* YbYO4 (ytterbium yttrium oxide) [Cm]: MACE-MPA-0 (machine-learned potential) average volume per atom 13.4 Å³ per atom
* Zn2SnPbAs2Sb2 [P1]: vdW-DF3-opt2 (remark: doubtful: it includes the strain energy of another functional's geometry) formation energy from the elements 0.01 eV atom⁻¹
* Ti-Ta-Re-Mo compound TiTaRe2Mo2 [Imm2], at 10 GPa: r2SCAN average volume per atom 16.0 Å³ per atom
* In6O (indium oxide) [R-3m]: r2SCAN lattice constant a 8.335 Å, length of lattice vector c 21.36 Å, calculated density 5.464 g/cm^3, mean nearest-neighbour distance 2.375 Å
* Sb3Te2S2 [C2/m]: r2SCAN density of states within about 0.2 eV of the Fermi energy 0.434 states/eV per atom
* CaNa2I4 (calcium sodium iodide) [C2/m]: evGW0@r²SCAN calculated VBM–CBM gap 6.14 eV
* V6ON5 [I4/mmm], lattice parameters set to Nb6ON5 values: optB86b-vdW density of states within about 0.4 eV of the Fermi energy 0.922 states/eV per atom, spin polarisation near the Fermi level -2.20 %, largest on-site spin moment 0.391 μ_B
* LiZn2SbSe4 [I-42m]: r2SCAN CBM effective mass 0.77 m0